Compound	Case	Theory	Remark	⁴⁷Ti anisotropic hyperfine coupling b (A∥ = a + 2b) [MHz]
rutile titanium dioxide	H interstitial, charge 0, spin 1/2, about C1 symmetry, nucleus: Ti with 6 O at 1.90 to 2.01 Å, 3.56 Å from the atom with the most spin	DD-PBE0 on HSE06 geometries	hardly checked against measurements for such a metal; the orbital term is left out, and may be large	-0.53
monoclinic hafnium oxide	Ti substituting for Hf, charge -1, spin 1/2, about C1 symmetry, nucleus: Ti with 7 O at 2.03 to 2.32 Å, part of the defect and with the most spin	r2SCAN on HSE06 geometries	transition-metal guests' couplings missed their lab check; the orbital term is left out, and may be large; in a test radical the isotropic part was over 25% off the all-electron value	15.7